With r²SCAN+rVV10 + transition-state theory with a kT/h prefactor, we obtain for a Si dangling bond (backed by three Si, a centre of the Pb family) near the interface of SiO2 on Si0.75Ge0.25(110) pseudomorphic to Si (0.9 Å into the Si0.75Ge0.25 from interface 1, total charge 0, reaction: Si-H + H′2 → Si-H′ + HH′) (remark: one path at one site in one model; the same calculation in HSE06 missed its lab check) a decadic logarithm of the forward rate constant in 1/s, corrected for zero-point energy, at 125 °C of -20.0, a decadic logarithm of the forward rate constant in 1/s, corrected for zero-point energy, at 400 °C of -6.3, a log10 of the reverse-reaction rate per second with zero-point vibrational energy correction, 125 °C of -19.6 and a log10 of the reverse-reaction rate per second with zero-point vibrational energy correction, 400 °C of -6.1.
Calculations on host Al-O bond close to the interface of an amorphous Al2O3 film on amorphous SiO2 (0.1 Å into the amorphous Al2O3 from interface 2, total charge 0, reaction: Al-O + H2 → Al-H + H-O) with r²SCAN+rVV10 + transition-state theory with a kT/h prefactor (remark: one path at one site in one model; the bonds that change differ from those named; more than one step, with one saddle converged; not checked against measurements) yield a decadic logarithm of the forward rate constant in 1/s, corrected for zero-point energy, at 125 °C of -13.3, a decadic logarithm of the forward rate constant in 1/s, corrected for zero-point energy, at 400 °C of -2.3, a log10 of the reverse-reaction rate per second with zero-point vibrational energy correction, 125 °C of -0.4 and a log10 of the reverse-reaction rate per second with zero-point vibrational energy correction, 400 °C of 5.2.